Computed values

rev-vdW-DF2 run on elementary step Ir(acac)(CO)₂* → Ir(CO)₂* + acac* on Ir(211) predosed with O to 7.7 per nm², 1.82 nm² cell, acac: acetylacetonate finished: Ir-O bond length in the transition state (breaking bond) = 2.73 Å, rigid-slab imaginary frequency at the first-order saddle point, given as a positive number = 130 cm^-1, Bader charge on the adsorbate in the transition state (net) = -0.05 e, ZPE correction to the forward barrier = -0.04 eV